* In2Ag6Ni3 (space group C2/m): BEEF-vdW density of electronic states g(E) within roughly 0.4 eV on either side of the Fermi level 0.507 states/eV per atom
* ordered Ga2.5Al1.5N3As (space group P3m1): HSE12s density of electronic states g(E) within roughly 0.4 eV on either side of the Fermi level 0.081 states/eV per atom
* Pt8LaCa3 (space group Cm), strontium substitutional on calcium (Sr_Ca) (next to 4 Ca and 12 Pt), substituted fraction x = 1/9: DFT-HSE06 density of electronic states g(E) within roughly 0.4 eV on either side of the Fermi level 0.506 states/eV per atom
* Al3Ag8 (space group C2/m): DFT-HSE06 density of electronic states g(E) within roughly 0.4 eV on either side of the Fermi level 0.231 states/eV per atom
* Bi3RuMnP (space group Pm): vdW-DF-cx (remark: not the ground state) net magnetic moment μ 0.51 μB per atom
* PdRb2H4 (space group P42/mnm): BLYP E_f -0.43 eV/atom
* ScCrO3 (space group Pnma): DFT-PBEsol (remark: not the ground state) net magnetic moment μ 0.60 μB per atom
* ordered In0.4Ga0.2Al0.4As (space group C2/m): DFT-PBEsol E_f -0.11 eV/atom
* Si3Ge2Sn (space group I-4m2): DFT-r2SCAN cell parameter a 4.019 Å, c-axis lattice parameter 17.17 Å
* BiCa2PO6 (space group Cmc21): MACE-MPA-0+D3(BJ) (machine-learned potential) bulk modulus 74 GPa
* LaAuSi (space group P-6m2): DFT-r2SCAN density of electronic states g(E) within roughly 0.2 eV on either side of the Fermi level 0.615 states/eV per atom, average electron speed at the Fermi level 2.918 10⁵ m/s
* Co2C (space group Pnnm), antimony substitutional on cobalt (Sb_Co), substituted fraction x = 1/16: DFT-r2SCAN cell parameter a 4.088 Å, b lattice parameter 4.542 Å, c-axis lattice parameter 2.983 Å, doped-site bond distance d_avg, averaged over the 3 nearest neighbours 2.428 Å, change in average atomic volume 3.847 %